formula; symmetry; system; functional; remark; average DOS within approximately ±0.4 eV of the Fermi level [states/eV per atom]
Sn2Cu5Ag; Pmm2; Sb replacing Sn (site 2 of 2), 12.5% Sb; r2SCAN; -; 0.236
Zr4Ti7VMo4; C2/m; far pair; optB88-vdW; doubtful: the cells may differ in a second way, such as a distortion that only some of them made, so their differences needn't come from the stated change; 1.375
Sc2Y3Sb3; P6_3/mcm; La replacing Y, 5.56% La; r2SCAN; -; 0.772
Ga3Rh2RuSc3; P-62m; -; HSE03; -; 0.611
GaIn2Te3; P-3m1; neutral antisite Te on the Ga sublattice, 24-atom cell; optB86b-vdW; doubtful; 0.451
Y3Sb2Se; P-3m1; I replacing Se, 1 in 4; r2SCAN+SOC; -; 0.352
Zn7Ta; Fm-3m; Hg replacing Zn (next to 12 Zn), 1 in 28; PBEsol; -; 0.345
Cu3Au-type SnNi3; -; Zr replacing Sn, 1 in 8; r2SCAN+SOC; -; 0.736
Ti4Ta3NbC8; P-1; -; HSE06; -; 0.245
Al5W; P-1; neutral antisite W on the Al sublattice (next to 9 Al and 3 W), 36-atom cell; HSE06; -; 0.207
ordered Ba0.5Ca0.5TaO3; P4/mmm; neutral F in an interstitial position, 30-atom cell; r2SCAN; -; 0.226
D022 niobium trialuminide; -; -; HSE06; -; 0.127